Calculated properties

the reaction Ir(CH2CHCH2)(CO)3* → Ir(CH2CHCH)(CO)3* + H* on Ir(111) precovered with 3.1 CH2CHCH2 per nm², 1.61 nm² cell | optB88-vdW//rev-vdW-DF2 (remark: the same calculation in rev-vdW-DF2 missed its lab check on clean surfaces' barriers; the barrier may be far too high, as the path may not begin at the reactant's lowest pose) | ETS − E(gas-phase reactant): -1.95 eV